Within r²SCAN, monoclinic ordered Zr₀.₅Ti₀.₅O₂ (P2₁/c, #14) is found to have an electron effective mass along c of 0.61 m₀, a me* along b of 1.5 m₀ and an effective electron mass along a* of 6.7 m₀.
tetragonal BaBr₂F₈ (I4̄, #82) was studied in r²SCAN, where its average volume of barium atoms by Bader partitioning equals 23.8 Å^3, its average volume of bromine atoms by Bader partitioning equals 18.8 Å^3 and its average volume of fluorine atoms by Bader partitioning equals 15.3 Å^3.
cubic Sc₆CSb₂ (Fm3̄m, #225) was studied in r²SCAN, where its volume-specific absorption cross-section σ_abs/V of a small sphere in H₂O (400–700 nm) equals 15 μm²/μm³ and its volume-specific absorption cross-section σ_abs/V of a small sphere in H₂O (700–1350 nm) equals 10 μm²/μm³.
monoclinic La₈CoRh₂Pd (P2/m, #10) was studied in r²SCAN, where its La 5d electron count per atom (filled states) equals 2.1, its occupied La 5d band centre relative to EF equals -1.64 eV, its La 4f electron count per atom (filled states) equals 0.2, its occupied La 4f band centre relative to EF equals -1.91 eV, its Co 3d electron count per atom (filled states) equals 7.9 and its occupied Co 3d band centre relative to EF equals -1.77 eV.
Within r2SCAN+rVV10, monoclinic Cs₂Np₂PuTe₆ (C2/m, #12) is found to have a Fermi-level DOS including spin-orbit effects of 0.33 per eV per atom.
Within HSE06, tetragonal Mg₁₄CoAlO₁₆ (P4/mmm, #123) is found to have a maximum absolute site-projected moment within Co spheres of 1.82 μB.
orthorhombic V(SO₄)F₃ (Pbcn, #60) was studied in HSE06, where its theoretical VBM–CBM gap equals 2.0 eV.
Within r²SCAN, tetragonal BaMnCoAs₂ (I4̄m2, #119) is found to have a largest sphere-integrated spin magnetisation of 3.67 μB.
orthorhombic Y₅Ni₂Te₂ (Cmcm, #63) was studied in r2SCAN+rVV10, where its mean imaginary part of the interband dielectric function from 800 to 2500 nm equals 26.
Within r²SCAN, cubic TmHg (Pm3̄m, #221) is found to have a modulus of elasticity in shear of 32.4 GPa, a Young's modulus (Y) of 85.6 GPa, a negative ratio of transverse to axial strain of 0.32, a mass per unit volume of 12.7 g/cm³, a modulus of hydrostatic compression of 79.7 GPa and a universal anisotropy index (5G_V/GR + KV/KR − 6) of 0.70.
rhombohedral MgZrP₂ (R3̄m, #166) was studied in r²SCAN, where its modulus of elasticity in shear equals 54.3 GPa, its Young's modulus (Y) equals 137 GPa, its negative ratio of transverse to axial strain equals 0.26, its mass per unit volume equals 3.87 g/cm³, its modulus of hydrostatic compression equals 93.8 GPa and its universal anisotropy index (5G_V/GR + KV/KR − 6) equals 0.22.
Within r²SCAN, YAu2In2 (Pmmn) (remark: metallic, and in good metals electrons carry most of the heat) is found to have a B/G of 3.19, a longitudinal wave speed cL of 3.37 km/s, a transverse sound velocity of 1.59 km/s, a Debye-averaged speed of sound of 1.79 km/s, a T_Debye of 186 K and a κ_min of 0.45 W/(m·K).
Within r²SCAN, orthorhombic La₂NiAu (Pmc2₁, #26) is found to have a width of the hyperbolic region of 0.00 eV and a mean imaginary part of the interband dielectric function from 800 to 2500 nm of 40.
Within r2SCAN+U+rVV10, Rb2NaTiBr6 (C2/m) is found to have a formation energy per atom of -1.8 eV atom⁻¹.
Within r²SCAN, hexagonal La₃Rh₂IrSn₃ (P6̄2m, #189) is found to have a Vzz at the Sn nucleus of -8.24 ×10²¹ V/m² and a quadrupole asymmetry parameter for tin of 0.55.
monoclinic Hg₂Sn₃S₈ (C2/m, #12) was studied in r2SCAN+rVV10, where its NN Hg–S separation equals 2.46 angstrom and its NN Sn–S separation equals 2.55 angstrom.
CrTaSe5 (P21/m) was studied in r2SCAN+rVV10, where its (ρλ)_max (worst transport axis) equals 233 ×10⁻¹⁶ Ω m² and its spin polarization of the current equals 10 %.
Within r²SCAN, orthorhombic YZnAl₂ (Cmcm, #63) is found to have a 450 nm reflectance of 57 %, a 550 nm reflectance of 52 %, a 633 nm reflectance of 55 % and a 650 nm reflectance of 55 %.
Within HSE06, monoclinic CaHAsO₄ (P2/c, #13) is found to have a theoretical VBM–CBM gap of 5.6 eV.
tetragonal CaSnF₄ (P4/mmm, #123) was studied in r²SCAN, where its NN Ca–F separation equals 2.39 angstrom and its NN Sn–F separation equals 2.49 angstrom.
Within r²SCAN, orthorhombic Y₂FeSi (Amm2, #38) is found to have an ε2 at 3 eV excluding the intraband (Drude) term of 10 and an ε2 at 5 eV excluding the intraband (Drude) term of 6.9.
BaIrSb2 (Cmcm) was studied in r2SCAN+rVV10, where its L* value equals 72, its a* (CIELAB colour) equals 0.00, its color parameter b* equals 0.00 and its C* equals 0.00.
rhombohedral Cs₂LiIn₃F₁₂ (R3̄m, #166) was studied in r²SCAN, where its conduction-band density-of-states effective mass equals 0.60 m₀, its effective DOS Nc (T = 300 K) equals 1.2e+19 per cm³, its CB1–CB2 separation equals 2.87 eV, its mh equals 20 m₀, its density-of-states mass md* for holes equals 21 m₀ and its hole effective density of states (Nv) at 300 K equals 2.4e+21 per cm³.
tetragonal Ca₂Pd₃PtSb₄ (P4̄m2, #115) was studied in r²SCAN, where its unscreened plasma frequency equals 4.04 eV, its r.m.s. Fermi speed equals 6.12 ×10⁵ m/s, its ρλ equals 19.6 ×10⁻¹⁶ Ω m², its lowest plasma frequency ωp equals 3.39 eV, its largest intraband plasma frequency equals 4.32 eV and its ρ × λ (best axis) equals 17.0 ×10⁻¹⁶ Ω m².